First-principles data

Crystal; Symmetry; Method; Reflectivity for light of wavelength 450 nm [%]; Reflectivity for light of wavelength 550 nm [%]; Reflectivity for light of wavelength 633 nm [%]; Reflectivity for light of wavelength 650 nm [%]
Ca3NiZn3; C2/m; r²SCAN; 61; 65; 65; 66
BaAu₆In₄; P6̄, no. 174; r²SCAN; 62; 65; 72; 73
Sr₂Pd₅As₄; Fmmm, no. 69; r²SCAN; 39; 47; 46; 46
Ti₆N; P3̄1m, no. 162; r²SCAN; 54; 57; 55; 55
TiVCP; P3̄m1, no. 164; r²SCAN; 43; 52; 53; 54
La₂HfRh₃As₄; P4̄m2, no. 115; r²SCAN; 45; 43; 45; 46
BaNdMn2O6; P4/mmm; r2SCAN+U; 8; 15; 21; 21
Ca₃Ni₄Si₄N₃; I4/mmm, no. 139; r²SCAN; 32; 33; 33; 33
LaPt₂GaSi; P4/nmm, no. 129; r²SCAN; 45; 47; 52; 53
NbVMn4; F-43m; r²SCAN; 58; 59; 59; 59
Y₃MgRu₂; P4/mmm, no. 123; r²SCAN; 44; 49; 53; 53
Y₃Zr₂NbN₆; C2/m, no. 12; r²SCAN; 17; 59; 74; 75
Zr2CuAl; Amm2; r²SCAN; 40; 49; 48; 49
Pd8InSi2; C2/m; r²SCAN; 49; 56; 61; 62
indium bismuthide; F4̄3m, no. 216; r2SCAN+rVV10; 36; 37; 41; 41
La₃IrPt₂Zn₃; P6̄2m, no. 189; r²SCAN; 44; 44; 58; 61
CaLaAu₂; Amm2, no. 38; r²SCAN; 37; 52; 63; 64
La2Ag3Au2; C2/m; r²SCAN; 48; 50; 55; 56
Ba₂Mg₄Ge₃Si; P4̄m2, no. 115; r²SCAN; 49; 40; 34; 34
V4AlC3 MAX phase; P63/mmc; r²SCAN; 52; 53; 54; 56
Mg₅Rh₄Ag; P4/mmm, no. 123; r²SCAN; 57; 63; 66; 66
La₄Ga₂Ge₅; P2/m, no. 10; r²SCAN; 48; 48; 52; 53
Sc₂VC₃; Pbam, no. 55; r²SCAN; 36; 37; 40; 40
La₂TaPt₄Ge₃; P4̄m2, no. 115; r²SCAN; 48; 45; 45; 45
LaIrPtAl₅; Imm2, no. 44; r²SCAN; 52; 54; 55; 56
Sc₃Pd₄In; R3̄m, no. 166; r²SCAN; 27; 35; 52; 56
Ti₂Ta₂Rh; I4/mmm, no. 139; r²SCAN; 49; 59; 61; 62
Pd₃AuBi; P2₁/m, no. 11; r²SCAN; 51; 59; 62; 62
Ca₃AuAl₃; C2/m, no. 12; r²SCAN; 49; 60; 61; 62
MgHfP2; R-3m; r²SCAN; 32; 50; 55; 54
Pd₅Au₂Al; I4/mmm, no. 139; r²SCAN; 58; 64; 66; 66
Sc₅Rh₄Pd; P4/mmm, no. 123; r²SCAN; 28; 45; 57; 58